DFT results

[harmonic transition-state theory on optB88-vdW//rev-vdW-DF2] the reaction Rh(acac)(CO)2* → Rh(acac)(CO)* + CO* on Rh(111) precovered with 11.4 Al per nm², 1.57 nm² cell, acac: acetylacetonate (remark: the same calculation in rev-vdW-DF2 missed its lab check on clean surfaces' barriers; the surface itself rearranges; a bond is so stretched that an adsorbate may be little more than its pieces; it may split as it lands; the layer has a lower arrangement that the search missed; the search may have missed a lower arrangement of the layer; may be too fast, as any rise to the separated fragments isn't counted): decadic logarithm of the forward rate coefficient in s⁻¹ at 200 °C = 4.9, decadic logarithm of the forward rate coefficient in s⁻¹ at 300 °C = 6.2, decadic logarithm of the forward rate coefficient in s⁻¹ at 400 °C = 7.2
[harmonic transition-state theory on optB88-vdW//rev-vdW-DF2] reaction HCOOH* + F* → HCOO* + HF* on the Ir(100) surface (remark: the same calculation in rev-vdW-DF2 missed its lab check on barriers; a lower minimum lies just before the saddle): lg(k_f/s⁻¹) at 200 °C, site-normalised, unit coverages = 12.4, lg(k_f/s⁻¹) at 300 °C, site-normalised, unit coverages = 12.1, lg(k_f/s⁻¹) at 400 °C, site-normalised, unit coverages = 11.9
[harmonic transition-state theory on r2SCAN+rVV10//rev-vdW-DF2] elementary step CH3CH(CH3)OH* → CH3C(CH3)OH* + H* on I-covered Mo(110) with 5.3 preadsorbed I atoms per nm², slab cell with a surface area of 1.12 nm² (remark: the same calculation in rev-vdW-DF2 missed its lab check on clean surfaces' barriers; the layer rearranges into a higher form than its reference, and a lower one may exist; may be too fast, as any rise to the separated fragments isn't counted): decadic logarithm of the forward rate coefficient in s⁻¹ at 200 °C = -4.2, decadic logarithm of the forward rate coefficient in s⁻¹ at 300 °C = -1.3, decadic logarithm of the forward rate coefficient in s⁻¹ at 400 °C = 0.7, log10 γ (reaction probability per gas-phase collision with the surface, no blocking by the layer, 300 °C) = -11.0
[harmonic transition-state theory on r2SCAN+rVV10//rev-vdW-DF2] reaction Al(N(CH3)2)3I* → Al(N(CH3)2)3* + I* on Al/Cu-terminated θ-CuAl2(101) (remark: the same calculation in rev-vdW-DF2 missed its lab check on barriers): decadic logarithm of the forward rate coefficient in s⁻¹ at 200 °C = 6.7, decadic logarithm of the forward rate coefficient in s⁻¹ at 300 °C = 7.8, decadic logarithm of the forward rate coefficient in s⁻¹ at 400 °C = 8.7, log10 of the reverse rate constant in s⁻¹ at 300 °C, per site at unit coverages = 1.6